Bi2MgSr2 (space group Cmc21, orthorhombic) by r2SCAN+rVV10 -> C11 75.2 GPa, C12 24.7 GPa, C13 22.8 GPa, C22 56.1 GPa, C23 21.4 GPa, C33 31.5 GPa
Cd3Te2Se (space group Cc, monoclinic) by GW (G0W0 from r2SCAN) -> calculated Eg 1.66 eV
Ti5CrN6 (space group C2/m, monoclinic) by DFT-HSE06 -> calculated Eg 0.00 eV
RhNi2Mo (space group Pmmn, orthorhombic) by DFT-r2SCAN -> volume per atom 12.4 Å3/atom
MoBaTeO5F2 (space group P21/c, monoclinic) by DFT-r2SCAN -> Mo–O nearest-neighbor distance 1.73 Å, Te–O nearest-neighbor distance 1.91 Å, Mo–F nearest-neighbor distance 2.11 Å, Ba–F nearest-neighbor distance 2.63 Å
Ti2S (space group Pnnm, orthorhombic) by DFT-r2SCAN -> lightness in the CIE L*a*b* color space 78, a* value 1, b* value 2, colour coordinate C* (CIELAB) 2
InCs3Se3 (space group C2/m, monoclinic) by r2SCAN+rVV10 -> average Cs Bader charge 0.78 e, average In Bader charge 1.07 e, average Se Bader charge -1.14 e
PtTl2Cs2O6 (space group C2/m, monoclinic) by DFT-r2SCAN -> average electron effective mass 0.67 m_e
Sc4Rh2InGa (space group R-3m) by DFT-r2SCAN -> unscreened plasma frequency 4.76 eV, rms electron group velocity at EF 5.64 ×10⁵ m/s, product of electrical resistivity ρ and carrier mean free path λ 12.5 ×10⁻¹⁶ Ω m², minimum plasma energy ħω_p 4.75 eV, ħω_p (max) 4.77 eV, ρλ along the most favorable axis 12.5 ×10⁻¹⁶ Ω m²
SnGaTi4N2 (space group P-6m2, hexagonal) by DFT-r2SCAN -> lightness in the CIE L*a*b* color space 79, a* value -2, b* value 4, colour coordinate C* (CIELAB) 5
Tl2PtC4N4 (space group P21/c, monoclinic) by DFT-r2SCAN -> C11 25.3 GPa, C12 13.2 GPa, C13 18.3 GPa, C22 26.3 GPa, C23 9.1 GPa, C33 52.6 GPa
Mn2Rb3Br2Cl5 (space group I4/mmm, tetragonal) by r2SCAN+U+rVV10 -> volume per atom 28.4 Å3/atom